Relaxed structures from a DFT study of an adlayer of acac on Ir(100)

They can include metastable forms and reference structures, such as a clean host or a free molecule. Learned potentials proposed many of the starting structures, and made any amorphous part.

A slab (C35H49Ir125O14), relaxed in rev-vdW-DF2 with the first 75 atoms held:
223
Lattice="13.643 0 0 0 13.643 0 0 0 27.5" pbc="T T F"
Ir 0 0 6
Ir 2.729 0 6
Ir 5.457 0 6
Ir 8.186 0 6
Ir 10.914 0 6
Ir 0 2.729 6
Ir 2.729 2.729 6
Ir 5.457 2.729 6
Ir 8.186 2.729 6
Ir 10.914 2.729 6
Ir 0 5.457 6
Ir 2.729 5.457 6
Ir 5.457 5.457 6
Ir 8.186 5.457 6
Ir 10.914 5.457 6
Ir 0 8.186 6
Ir 2.729 8.186 6
Ir 5.457 8.186 6
Ir 8.186 8.186 6
Ir 10.914 8.186 6
Ir 0 10.914 6
Ir 2.729 10.914 6
Ir 5.457 10.914 6
Ir 8.186 10.914 6
Ir 10.914 10.914 6
Ir 1.364 1.364 7.929
Ir 4.093 1.364 7.929
Ir 6.822 1.364 7.929
Ir 9.55 1.364 7.929
Ir 12.279 1.364 7.929
Ir 1.364 4.093 7.929
Ir 4.093 4.093 7.929
Ir 6.822 4.093 7.929
Ir 9.55 4.093 7.929
Ir 12.279 4.093 7.929
Ir 1.364 6.822 7.929
Ir 4.093 6.822 7.929
Ir 6.822 6.822 7.929
Ir 9.55 6.822 7.929
Ir 12.279 6.822 7.929
Ir 1.364 9.55 7.929
Ir 4.093 9.55 7.929
Ir 6.822 9.55 7.929
Ir 9.55 9.55 7.929
Ir 12.279 9.55 7.929
Ir 1.364 12.279 7.929
Ir 4.093 12.279 7.929
Ir 6.822 12.279 7.929
Ir 9.55 12.279 7.929
Ir 12.279 12.279 7.929
Ir 0 0 9.859
Ir 2.729 0 9.859
Ir 5.457 0 9.859
Ir 8.186 0 9.859
Ir 10.914 0 9.859
Ir 0 2.729 9.859
Ir 2.729 2.729 9.859
Ir 5.457 2.729 9.859
Ir 8.186 2.729 9.859
Ir 10.914 2.729 9.859
Ir 0 5.457 9.859
Ir 2.729 5.457 9.859
Ir 5.457 5.457 9.859
Ir 8.186 5.457 9.859
Ir 10.914 5.457 9.859
Ir 0 8.186 9.859
Ir 2.729 8.186 9.859
Ir 5.457 8.186 9.859
Ir 8.186 8.186 9.859
Ir 10.914 8.186 9.859
Ir 0 10.914 9.859
Ir 2.729 10.914 9.859
Ir 5.457 10.914 9.859
Ir 8.186 10.914 9.859
Ir 10.914 10.914 9.859
Ir 1.376 1.345 11.82
Ir 12.281 1.33 11.784
Ir 6.787 1.362 11.826
Ir 9.553 1.384 11.792
Ir 1.391 4.1 11.802
Ir 4.098 4.088 11.79
Ir 6.806 4.104 11.825
Ir 9.541 4.098 11.782
Ir 12.29 4.097 11.766
Ir 4.117 6.82 11.771
Ir 6.849 6.819 11.808
Ir 9.574 6.784 11.845
Ir 12.296 6.817 11.808
Ir 1.359 6.85 11.784
Ir 1.339 9.545 11.82
Ir 6.855 9.535 11.812
Ir 9.556 9.534 11.813
Ir 4.092 9.572 11.801
Ir 12.276 9.567 11.839
Ir 1.36 12.284 11.82
Ir 4.08 12.27 11.808
Ir 6.772 12.256 11.811
Ir 9.548 12.286 11.772
Ir 12.255 12.263 11.83
Ir 4.076 1.412 11.855
Ir 10.903 0.015 13.645
Ir 8.201 2.681 13.642
Ir 10.915 2.7 13.593
Ir 13.571 2.727 13.644
Ir 0.075 5.437 13.64
Ir 2.72 5.498 13.602
Ir 5.492 8.19 13.595
Ir 8.181 13.611 13.622
Ir 0.022 0.02 13.69
Ir 2.671 0.02 13.668
Ir 2.668 2.747 13.712
Ir 5.464 2.734 13.689
Ir 8.163 5.409 13.675
Ir 10.968 5.46 13.681
Ir 10.932 8.121 13.702
Ir 0.038 8.175 13.709
Ir 2.789 8.176 13.656
Ir 8.219 8.177 13.702
Ir 0.027 10.921 13.706
Ir 2.716 10.903 13.665
Ir 5.473 10.904 13.68
Ir 8.184 10.939 13.661
Ir 5.52 13.637 13.677
Ir 10.914 10.978 13.751
Ir 5.503 5.471 13.924
H 11.591 9.563 14.493
O 11.425 3.964 15.212
O 3.874 6.06 15.237
O 4.066 13.548 15.271
C 12.769 3.506 15.466
C 3.646 7.471 15.475
O 5.921 3.168 15.591
C 0.087 4.684 15.63
C 5.022 8.142 15.62
O 10.154 11.192 15.65
C 8.812 11.499 15.627
C 8.475 13.043 15.617
O 10.653 0.319 15.733
O 8.668 2.799 15.724
O 2.199 3.429 15.735
C 6.173 4.517 15.736
C 7.671 4.956 15.694
C 10.921 7.822 15.731
O 8.548 7.961 15.74
O 2.574 10.93 15.747
O 13.295 7.981 15.755
O 5.247 10.553 15.754
C 0.152 11.079 15.817
O 13.325 13.434 15.768
H 7.524 13.17 16.14
C 8.564 3.947 16.246
H 7.751 5.905 16.24
H 5.694 7.453 16.164
C 9.538 0.131 16.284
C 1.352 4.202 16.253
H 13.276 5.46 16.273
C 5.121 9.444 16.323
H 13.25 10.234 16.28
C 13.173 12.337 16.349
H 1.905 0.37 16.397
H 1.738 7.096 16.405
C 9.667 7.845 16.386
C 12.174 7.843 16.393
C 1.531 11.011 16.425
C 3.988 0.333 16.532
H 11.948 1.796 16.49
C 2.692 7.58 16.648
H 5.936 1.166 16.726
C 12.699 2.573 16.656
H 8.029 9.764 16.671
C 8.11 10.846 16.808
H 0.013 2.073 16.85
H 2.48 8.632 16.87
H 7.107 11.261 16.94
H 5.805 13.053 17.047
C 2.748 0.562 17.07
H 4.471 4.679 17.06
C 5.54 4.913 17.072
C 5.319 0.386 17.204
H 10.072 5.014 17.261
H 5.679 5.973 17.327
H 11.37 11.915 17.279
C 9.337 4.227 17.498
H 3.128 7.103 17.547
H 12.423 3.16 17.556
C 12.361 12.294 17.599
C 9.374 0.527 17.721
C 1.567 4.521 17.71
H 8.699 11.045 17.725
H 8.452 1.116 17.836
H 9.881 3.339 17.835
C 5.205 9.442 17.826
H 6.025 4.305 17.858
C 12.408 7.742 17.888
C 9.432 7.795 17.882
C 1.698 11.032 17.917
H 2.631 4.47 17.97
H 1.151 5.499 17.981
H 12.273 13.292 18.04
H 10.238 1.098 18.082
H 8.36 7.637 18.058
H 13.489 7.804 18.069
H 6.186 9.028 18.119
H 5.125 10.462 18.223
H 2.75 10.87 18.178
H 5.252 0.577 18.277
H 1.034 3.753 18.299
H 8.674 4.606 18.293
H 12.044 6.787 18.299
H 4.438 8.794 18.269
H 9.718 8.751 18.349
H 12.765 11.583 18.33
H 1.382 12.011 18.317
H 9.258 13.259 18.335
C 2.359 0.97 18.398
H 9.989 6.995 18.382
H 11.912 8.553 18.44
H 1.069 10.26 18.39
O 1.179 0.807 18.771
H 4.043 2.303 18.855
C 3.322 1.647 19.363
H 3.885 0.893 19.936
H 2.727 2.227 20.08

A slab (C35H49Ir125O14), relaxed in rev-vdW-DF2 with the first 75 atoms held:
223
Lattice="13.643 0 0 0 13.643 0 0 0 27.5" pbc="T T F"
Ir 0 0 6
Ir 2.729 0 6
Ir 5.457 0 6
Ir 8.186 0 6
Ir 10.914 0 6
Ir 0 2.729 6
Ir 2.729 2.729 6
Ir 5.457 2.729 6
Ir 8.186 2.729 6
Ir 10.914 2.729 6
Ir 0 5.457 6
Ir 2.729 5.457 6
Ir 5.457 5.457 6
Ir 8.186 5.457 6
Ir 10.914 5.457 6
Ir 0 8.186 6
Ir 2.729 8.186 6
Ir 5.457 8.186 6
Ir 8.186 8.186 6
Ir 10.914 8.186 6
Ir 0 10.914 6
Ir 2.729 10.914 6
Ir 5.457 10.914 6
Ir 8.186 10.914 6
Ir 10.914 10.914 6
Ir 1.364 1.364 7.929
Ir 4.093 1.364 7.929
Ir 6.822 1.364 7.929
Ir 9.55 1.364 7.929
Ir 12.279 1.364 7.929
Ir 1.364 4.093 7.929
Ir 4.093 4.093 7.929
Ir 6.822 4.093 7.929
Ir 9.55 4.093 7.929
Ir 12.279 4.093 7.929
Ir 1.364 6.822 7.929
Ir 4.093 6.822 7.929
Ir 6.822 6.822 7.929
Ir 9.55 6.822 7.929
Ir 12.279 6.822 7.929
Ir 1.364 9.55 7.929
Ir 4.093 9.55 7.929
Ir 6.822 9.55 7.929
Ir 9.55 9.55 7.929
Ir 12.279 9.55 7.929
Ir 1.364 12.279 7.929
Ir 4.093 12.279 7.929
Ir 6.822 12.279 7.929
Ir 9.55 12.279 7.929
Ir 12.279 12.279 7.929
Ir 0 0 9.859
Ir 2.729 0 9.859
Ir 5.457 0 9.859
Ir 8.186 0 9.859
Ir 10.914 0 9.859
Ir 0 2.729 9.859
Ir 2.729 2.729 9.859
Ir 5.457 2.729 9.859
Ir 8.186 2.729 9.859
Ir 10.914 2.729 9.859
Ir 0 5.457 9.859
Ir 2.729 5.457 9.859
Ir 5.457 5.457 9.859
Ir 8.186 5.457 9.859
Ir 10.914 5.457 9.859
Ir 0 8.186 9.859
Ir 2.729 8.186 9.859
Ir 5.457 8.186 9.859
Ir 8.186 8.186 9.859
Ir 10.914 8.186 9.859
Ir 0 10.914 9.859
Ir 2.729 10.914 9.859
Ir 5.457 10.914 9.859
Ir 8.186 10.914 9.859
Ir 10.914 10.914 9.859
Ir 1.362 1.364 11.84
Ir 4.088 1.371 11.802
Ir 6.828 1.387 11.779
Ir 9.569 1.354 11.8
Ir 12.267 1.362 11.839
Ir 1.353 4.075 11.794
Ir 4.085 4.116 11.811
Ir 6.817 4.109 11.775
Ir 9.587 4.101 11.787
Ir 1.379 6.801 11.785
Ir 4.117 6.83 11.816
Ir 6.827 6.805 11.836
Ir 9.562 6.817 11.799
Ir 12.288 6.816 11.787
Ir 4.115 9.542 11.813
Ir 6.815 9.537 11.821
Ir 1.359 9.566 11.793
Ir 9.534 9.581 11.834
Ir 12.271 9.553 11.787
Ir 1.343 12.273 11.825
Ir 4.037 12.273 11.815
Ir 6.819 12.283 11.778
Ir 9.523 12.268 11.83
Ir 12.261 12.276 11.815
Ir 12.312 4.073 11.875
Ir 8.171 0.025 13.644
Ir 5.485 2.687 13.628
Ir 8.198 2.689 13.582
Ir 2.763 2.781 13.62
Ir 0.041 8.156 13.647
Ir 2.751 8.206 13.594
Ir 8.233 8.168 13.619
Ir 10.933 8.193 13.608
Ir 5.456 13.618 13.608
Ir 10.899 0.026 13.689
Ir 5.449 5.423 13.664
Ir 13.616 5.448 13.659
Ir 8.201 5.505 13.659
Ir 10.963 5.505 13.694
Ir 5.506 8.188 13.746
Ir 2.739 10.909 13.68
Ir 5.442 10.947 13.661
Ir 8.16 10.927 13.716
Ir 10.916 10.892 13.686
Ir 13.623 10.88 13.657
Ir 2.728 13.637 13.679
Ir 13.62 13.609 13.669
Ir 0.055 2.666 13.781
Ir 10.867 2.798 13.751
Ir 2.786 5.512 13.909
O 8.533 3.998 15.156
O 1.165 6.075 15.242
O 3.242 3.206 15.532
C 9.902 3.734 15.509
C 0.908 7.476 15.475
C 2.263 8.181 15.615
O 7.393 11.211 15.612
C 6.055 11.542 15.618
C 5.727 13.096 15.607
O 7.917 0.345 15.733
O 2.537 0.493 15.7
O 5.935 2.798 15.721
C 3.475 4.558 15.708
C 4.973 4.969 15.678
C 10.55 5.086 15.747
O 2.511 10.587 15.745
O 13.445 10.786 15.738
O 13.233 13.604 15.738
C 0.641 2.102 15.825
O 5.493 7.973 15.841
H 8.036 8.599 15.774
C 11.033 11.024 15.78
O 10.509 13.372 15.774
H 9.77 5.81 16.039
H 2.969 7.517 16.146
H 4.765 13.237 16.119
C 5.838 3.945 16.243
H 5.067 5.919 16.211
H 10.496 10.146 16.215
C 6.799 0.166 16.28
C 1.921 1.421 16.29
H 12.588 7.203 16.306
C 2.34 9.486 16.317
C 10.38 12.254 16.324
C 13.365 1.062 16.352
H 9.335 1.858 16.427
H 0.528 3.023 16.402
C 12.395 10.934 16.395
C 13.565 7.587 16.619
H 5.132 9.864 16.634
C 9.901 2.763 16.672
O 12.623 4.389 16.783
C 11.592 5.051 16.824
C 6.334 7.938 16.843
C 7.68 8.242 16.76
C 5.341 10.919 16.811
H 10.926 2.482 16.913
H 13.432 8.633 16.909
C 2.834 4.96 17.039
H 4.393 11.433 17.006
H 1.763 4.722 17.057
H 8.568 11.775 17.191
H 2.95 6.03 17.254
H 7.193 5.107 17.386
C 6.566 4.211 17.526
H 0.274 7.007 17.493
O 9.825 8.786 17.512
H 9.454 3.248 17.563
C 9.545 12.156 17.557
C 6.647 0.541 17.725
C 12.768 1.161 17.726
C 2.345 1.617 17.728
H 3.428 1.805 17.744
H 5.993 11.008 17.702
H 11.774 0.697 17.75
H 7.2 3.364 17.804
H 3.343 4.401 17.845
C 8.682 8.339 17.779
C 2.36 9.509 17.82
H 5.726 1.125 17.859
H 10.964 6.852 17.869
H 4.601 7.309 17.941
C 12.532 10.924 17.892
H 9.404 13.139 18.024
H 7.513 1.113 18.08
H 12.715 2.205 18.06
C 11.22 5.803 18.087
H 1.821 2.448 18.211
C 5.629 7.628 18.151
H 1.638 8.801 18.249
H 3.361 9.198 18.156
H 2.178 10.527 18.189
H 13.579 10.771 18.175
H 2.159 0.687 18.292
H 5.844 4.43 18.332
H 11.895 10.129 18.315
H 9.924 11.409 18.264
H 12.188 11.881 18.311
H 6.543 13.264 18.326
H 13.416 0.606 18.428
H 10.316 5.341 18.519
H 6.126 6.84 18.727
H 12.04 5.747 18.814
H 5.591 8.528 18.787
C 8.447 7.917 19.226
H 8.127 6.867 19.305
H 7.675 8.534 19.708
H 9.392 8.042 19.768

A slab (C40H56Ir125O16), relaxed in rev-vdW-DF2 with the first 75 atoms held:
237
Lattice="13.643 0 0 0 13.643 0 0 0 27.5" pbc="T T F"
Ir 0 0 6
Ir 2.729 0 6
Ir 5.457 0 6
Ir 8.186 0 6
Ir 10.914 0 6
Ir 0 2.729 6
Ir 2.729 2.729 6
Ir 5.457 2.729 6
Ir 8.186 2.729 6
Ir 10.914 2.729 6
Ir 0 5.457 6
Ir 2.729 5.457 6
Ir 5.457 5.457 6
Ir 8.186 5.457 6
Ir 10.914 5.457 6
Ir 0 8.186 6
Ir 2.729 8.186 6
Ir 5.457 8.186 6
Ir 8.186 8.186 6
Ir 10.914 8.186 6
Ir 0 10.914 6
Ir 2.729 10.914 6
Ir 5.457 10.914 6
Ir 8.186 10.914 6
Ir 10.914 10.914 6
Ir 1.364 1.364 7.929
Ir 4.093 1.364 7.929
Ir 6.822 1.364 7.929
Ir 9.55 1.364 7.929
Ir 12.279 1.364 7.929
Ir 1.364 4.093 7.929
Ir 4.093 4.093 7.929
Ir 6.822 4.093 7.929
Ir 9.55 4.093 7.929
Ir 12.279 4.093 7.929
Ir 1.364 6.822 7.929
Ir 4.093 6.822 7.929
Ir 6.822 6.822 7.929
Ir 9.55 6.822 7.929
Ir 12.279 6.822 7.929
Ir 1.364 9.55 7.929
Ir 4.093 9.55 7.929
Ir 6.822 9.55 7.929
Ir 9.55 9.55 7.929
Ir 12.279 9.55 7.929
Ir 1.364 12.279 7.929
Ir 4.093 12.279 7.929
Ir 6.822 12.279 7.929
Ir 9.55 12.279 7.929
Ir 12.279 12.279 7.929
Ir 0 0 9.859
Ir 2.729 0 9.859
Ir 5.457 0 9.859
Ir 8.186 0 9.859
Ir 10.914 0 9.859
Ir 0 2.729 9.859
Ir 2.729 2.729 9.859
Ir 5.457 2.729 9.859
Ir 8.186 2.729 9.859
Ir 10.914 2.729 9.859
Ir 0 5.457 9.859
Ir 2.729 5.457 9.859
Ir 5.457 5.457 9.859
Ir 8.186 5.457 9.859
Ir 10.914 5.457 9.859
Ir 0 8.186 9.859
Ir 2.729 8.186 9.859
Ir 5.457 8.186 9.859
Ir 8.186 8.186 9.859
Ir 10.914 8.186 9.859
Ir 0 10.914 9.859
Ir 2.729 10.914 9.859
Ir 5.457 10.914 9.859
Ir 8.186 10.914 9.859
Ir 10.914 10.914 9.859
Ir 1.351 1.37 11.826
Ir 4.092 1.361 11.831
Ir 6.822 1.364 11.804
Ir 9.557 1.374 11.785
Ir 12.283 1.357 11.797
Ir 4.081 4.073 11.791
Ir 6.813 4.114 11.81
Ir 9.542 4.115 11.773
Ir 12.305 4.099 11.785
Ir 1.36 6.826 11.789
Ir 4.106 6.79 11.786
Ir 6.85 6.831 11.811
Ir 12.286 6.821 11.815
Ir 9.556 9.53 11.845
Ir 1.349 9.557 11.793
Ir 4.095 9.565 11.783
Ir 6.867 9.559 11.821
Ir 12.293 9.561 11.813
Ir 1.353 12.286 11.804
Ir 4.08 12.267 11.819
Ir 6.782 12.275 11.828
Ir 9.528 12.269 11.799
Ir 12.268 12.289 11.802
Ir 1.395 4.072 11.86
Ir 9.571 6.835 11.87
Ir 8.217 2.686 13.617
Ir 10.924 2.675 13.588
Ir 5.486 2.771 13.611
Ir 0.066 8.209 13.638
Ir 2.772 8.161 13.635
Ir 5.477 8.207 13.58
Ir 2.725 10.88 13.64
Ir 10.932 10.926 13.606
Ir 13.629 0.04 13.654
Ir 13.585 2.797 13.746
Ir 2.684 5.445 13.652
Ir 8.171 5.417 13.674
Ir 0.031 5.49 13.684
Ir 10.928 5.492 13.655
Ir 10.913 8.204 13.704
Ir 5.455 10.901 13.679
Ir 8.235 10.918 13.699
Ir 13.634 10.929 13.717
Ir 2.705 13.607 13.661
Ir 5.451 13.626 13.678
Ir 8.168 13.635 13.653
Ir 10.881 13.622 13.656
Ir 2.779 2.662 13.762
Ir 8.219 8.152 13.76
Ir 5.507 5.502 13.894
O 11.239 4.01 15.152
O 3.897 6.069 15.21
O 5.906 3.186 15.535
C 12.597 3.717 15.516
C 3.622 7.457 15.452
O 11.999 8.19 15.524
C 4.955 8.179 15.586
O 10.594 0.196 15.746
O 5.225 0.484 15.706
O 8.614 2.768 15.691
C 6.134 4.542 15.703
C 7.653 4.937 15.656
C 13.318 5.04 15.731
O 2.584 10.847 15.714
O 2.3 13.633 15.739
O 13.259 13.559 15.699
C 3.365 2.119 15.796
O 8.035 8.263 15.84
O 5.268 10.563 15.779
C 0.2 11.237 15.81
O 7.958 11.168 15.78
C 8.189 13.58 15.752
H 7.483 0.686 16.149
H 12.592 5.765 16.14
H 5.685 7.532 16.109
H 10.296 10.062 16.127
H 7.743 5.854 16.242
H 10.049 6.589 16.229
C 2.425 1.11 16.327
C 4.62 1.429 16.281
C 8.355 3.836 16.309
H 1.708 7.01 16.261
C 4.995 9.468 16.317
H 13.318 10.394 16.305
C 7.763 12.264 16.344
C 13.207 12.485 16.335
C 9.519 0.268 16.375
H 11.992 1.854 16.416
H 3.27 3.048 16.362
O 1.921 4.489 16.405
C 1.587 11.177 16.387
C 2.61 7.545 16.573
C 12.514 2.774 16.698
C 0.795 4.861 16.716
C 11.883 8.781 16.688
H 2.333 8.589 16.753
H 13.515 2.509 17.045
H 4.409 4.792 17.02
C 5.491 4.968 17.024
C 8.523 7.854 16.976
C 10.915 9.73 16.972
C 9.543 6.929 17.139
H 0.17 8.009 17.061
H 5.669 6.031 17.241
H 5.949 12.316 17.374
H 11.973 3.286 17.516
H 2.995 7.091 17.507
H 11.447 12.327 17.462
C 12.937 8.303 17.649
C 7.018 12.272 17.642
H 0.825 0.832 17.747
C 1.826 1.271 17.693
C 5.012 1.634 17.728
C 12.51 12.528 17.652
C 9.601 0.63 17.827
H 6.101 1.762 17.782
C 8.553 3.822 17.793
H 5.946 4.384 17.841
H 7.378 9.441 17.763
C 4.734 9.46 17.8
C 1.843 11.396 17.858
H 10.449 1.303 18.005
H 1.792 2.329 17.978
H 9.62 3.709 18.035
H 3.655 9.574 17.962
H 2.912 11.574 18.015
C 7.821 8.515 18.137
H 12.578 13.529 18.098
H 8.676 1.099 18.173
H 4.52 2.507 18.171
H 8.005 2.97 18.221
H 8.184 4.744 18.247
C 0.508 5.111 18.185
H 12.575 7.409 18.179
C 10.547 10.27 18.244
H 7.231 11.361 18.21
H 4.755 0.736 18.316
O 11.087 5.654 18.326
C 10.05 6.364 18.35
H 5.023 8.506 18.252
H 5.244 10.291 18.301
O 9.73 11.222 18.323
H 1.278 12.246 18.251
H 7.258 13.147 18.253
H 2.464 0.747 18.426
H 13.086 5.115 18.435
H 0.928 6.097 18.445
H 13.229 9.061 18.386
H 1.533 10.505 18.433
H 12.86 11.76 18.35
H 9.745 13.343 18.405
H 7.022 7.865 18.528
H 1.057 4.368 18.782
H 8.494 8.754 18.965
H 11.324 8.676 19.57
C 11.085 9.745 19.569
H 8.266 6.463 19.66
C 9.363 6.482 19.711
H 12.002 10.293 19.846
H 9.649 7.411 20.226
H 9.716 5.641 20.322
H 10.337 9.968 20.341

A slab (C40H56Ir125O16), relaxed in rev-vdW-DF2 with the first 75 atoms held:
237
Lattice="13.643 0 0 0 13.643 0 0 0 27.5" pbc="T T F"
Ir 0 0 6
Ir 2.729 0 6
Ir 5.457 0 6
Ir 8.186 0 6
Ir 10.914 0 6
Ir 0 2.729 6
Ir 2.729 2.729 6
Ir 5.457 2.729 6
Ir 8.186 2.729 6
Ir 10.914 2.729 6
Ir 0 5.457 6
Ir 2.729 5.457 6
Ir 5.457 5.457 6
Ir 8.186 5.457 6
Ir 10.914 5.457 6
Ir 0 8.186 6
Ir 2.729 8.186 6
Ir 5.457 8.186 6
Ir 8.186 8.186 6
Ir 10.914 8.186 6
Ir 0 10.914 6
Ir 2.729 10.914 6
Ir 5.457 10.914 6
Ir 8.186 10.914 6
Ir 10.914 10.914 6
Ir 1.364 1.364 7.929
Ir 4.093 1.364 7.929
Ir 6.822 1.364 7.929
Ir 9.55 1.364 7.929
Ir 12.279 1.364 7.929
Ir 1.364 4.093 7.929
Ir 4.093 4.093 7.929
Ir 6.822 4.093 7.929
Ir 9.55 4.093 7.929
Ir 12.279 4.093 7.929
Ir 1.364 6.822 7.929
Ir 4.093 6.822 7.929
Ir 6.822 6.822 7.929
Ir 9.55 6.822 7.929
Ir 12.279 6.822 7.929
Ir 1.364 9.55 7.929
Ir 4.093 9.55 7.929
Ir 6.822 9.55 7.929
Ir 9.55 9.55 7.929
Ir 12.279 9.55 7.929
Ir 1.364 12.279 7.929
Ir 4.093 12.279 7.929
Ir 6.822 12.279 7.929
Ir 9.55 12.279 7.929
Ir 12.279 12.279 7.929
Ir 0 0 9.859
Ir 2.729 0 9.859
Ir 5.457 0 9.859
Ir 8.186 0 9.859
Ir 10.914 0 9.859
Ir 0 2.729 9.859
Ir 2.729 2.729 9.859
Ir 5.457 2.729 9.859
Ir 8.186 2.729 9.859
Ir 10.914 2.729 9.859
Ir 0 5.457 9.859
Ir 2.729 5.457 9.859
Ir 5.457 5.457 9.859
Ir 8.186 5.457 9.859
Ir 10.914 5.457 9.859
Ir 0 8.186 9.859
Ir 2.729 8.186 9.859
Ir 5.457 8.186 9.859
Ir 8.186 8.186 9.859
Ir 10.914 8.186 9.859
Ir 0 10.914 9.859
Ir 2.729 10.914 9.859
Ir 5.457 10.914 9.859
Ir 8.186 10.914 9.859
Ir 10.914 10.914 9.859
Ir 12.281 1.341 11.779
Ir 1.374 1.354 11.814
Ir 4.07 1.407 11.846
Ir 6.782 1.357 11.816
Ir 9.558 1.382 11.779
Ir 1.387 4.107 11.802
Ir 4.094 4.088 11.791
Ir 6.808 4.097 11.823
Ir 9.535 4.104 11.773
Ir 12.292 4.103 11.765
Ir 4.112 6.818 11.776
Ir 6.858 6.812 11.818
Ir 12.291 6.826 11.819
Ir 1.36 6.859 11.789
Ir 6.857 9.527 11.809
Ir 9.561 9.509 11.843
Ir 1.342 9.555 11.82
Ir 4.085 9.563 11.803
Ir 1.367 12.291 11.82
Ir 4.078 12.262 11.809
Ir 6.774 12.255 11.803
Ir 9.552 12.279 11.77
Ir 12.259 12.269 11.835
Ir 9.58 6.803 11.884
Ir 12.273 9.583 11.858
Ir 10.903 0.027 13.641
Ir 8.2 2.67 13.622
Ir 10.91 2.71 13.586
Ir 0.065 5.457 13.64
Ir 2.709 5.5 13.606
Ir 5.49 8.194 13.574
Ir 8.188 10.936 13.65
Ir 8.184 13.607 13.603
Ir 0.023 0.039 13.674
Ir 2.671 0.023 13.668
Ir 5.452 2.716 13.668
Ir 13.561 2.743 13.65
Ir 2.661 2.752 13.709
Ir 8.171 5.374 13.694
Ir 10.962 5.465 13.679
Ir 0.086 8.202 13.697
Ir 2.782 8.171 13.705
Ir 10.886 8.176 13.7
Ir 0.019 10.938 13.718
Ir 2.718 10.905 13.667
Ir 5.478 10.898 13.668
Ir 10.901 10.948 13.704
Ir 5.52 13.631 13.667
Ir 8.226 8.14 13.777
Ir 5.52 5.448 13.894
O 11.386 3.982 15.197
O 3.946 6.028 15.188
O 12.254 8.196 15.345
O 4.081 13.548 15.259
C 12.721 3.523 15.477
C 3.716 7.428 15.498
O 5.81 3.102 15.586
C 0.053 4.69 15.622
C 5.059 8.152 15.591
O 10.181 11.257 15.582
C 8.83 11.531 15.595
C 8.48 13.067 15.592
O 10.654 0.34 15.722
O 8.581 2.647 15.694
O 2.174 3.45 15.735
C 6.108 4.438 15.722
C 7.63 4.817 15.669
O 5.275 10.557 15.733
O 13.318 13.567 15.735
O 2.596 10.931 15.756
C 0.196 11.238 15.817
O 8.108 7.927 15.876
H 10.337 6.519 15.994
H 5.798 7.511 16.107
H 7.529 13.18 16.115
C 9.551 0.121 16.285
C 8.366 3.728 16.308
C 1.304 4.194 16.262
H 13.215 5.457 16.253
H 7.715 5.73 16.257
H 0.761 8.266 16.302
C 5.091 9.457 16.303
H 13.295 10.406 16.31
C 13.193 12.482 16.343
H 1.967 0.596 16.362
C 1.572 11.202 16.419
C 4.038 0.392 16.505
H 11.857 1.855 16.523
C 12.377 8.556 16.624
H 8.025 9.79 16.577
H 6.04 1.08 16.685
C 12.622 2.619 16.685
H 2.047 6.773 16.662
H 10.506 9.489 16.728
C 2.933 7.395 16.789
C 8.14 10.86 16.765
H 13.566 2.102 16.901
H 7.147 11.295 16.916
C 2.825 0.737 17.03
H 4.41 4.666 17.035
C 5.484 4.877 17.046
C 9.872 6.719 16.966
C 8.704 7.45 16.953
C 0.068 8.179 17.149
H 2.632 8.401 17.101
H 5.781 12.988 17.053
C 5.368 0.358 17.18
H 5.653 5.937 17.272
C 11.374 9.187 17.31
H 11.428 12.027 17.334
H 0.045 7.131 17.48
H 12.35 3.247 17.552
H 3.554 6.95 17.586
C 12.408 12.459 17.605
C 1.48 4.455 17.735
H 8.751 10.987 17.677
C 9.428 0.378 17.755
C 8.711 3.758 17.764
H 5.947 4.276 17.849
C 4.965 9.526 17.802
H 9.803 3.671 17.884
O 11.77 5.731 17.887
H 6.939 8.134 17.925
C 1.778 11.473 17.884
H 8.414 0.723 17.995
H 2.542 4.539 17.995
H 0.414 8.799 17.98
H 4.019 10.028 18.047
H 12.29 13.47 18.008
H 10.177 1.099 18.105
H 0.917 5.332 18.076
C 10.659 6.271 18.088
H 2.849 11.541 18.101
H 5.313 0.586 18.247
H 8.371 4.684 18.232
C 7.933 7.79 18.209
H 5.778 10.139 18.217
H 1.311 12.423 18.185
H 8.243 2.897 18.265
H 1.069 3.582 18.271
H 4.962 8.54 18.276
H 9.578 13.065 18.289
C 2.469 1.177 18.359
H 12.84 11.79 18.357
H 1.322 10.675 18.493
O 1.284 1.076 18.734
C 11.305 9.527 18.715
H 4.226 2.414 18.794
H 8.43 8.6 18.767
H 7.823 6.927 18.878
O 10.346 10.205 19.138
C 3.471 1.807 19.313
C 10.239 6.419 19.546
H 12.688 8.049 19.582
C 12.338 9.077 19.74
H 13.216 9.743 19.722
H 9.361 5.799 19.783
H 9.985 7.452 19.814
H 3.99 1.026 19.891
H 2.914 2.426 20.027
H 11.077 6.075 20.165
H 11.882 9.168 20.733
